{"compound": "aqueous cleavage of the Si-O bond of Si(OH)2(O⁻)-OSiH3 (a cluster model of SiO2 in an alkali) by F⁻", "system": "associative pathway, 3 additional explicit waters, etchant concentration 1 mol/L", "method": "r²SCAN-D4/SMD//B3LYP-D4", "remark": "this method missed its lab check; the change with temperature is unreliable; continuum solvation is poor at so high a charge", "lg(k/s⁻¹) per bond from Eyring theory at 80 °C and c(etchant) = 1 mol/L": 3.8}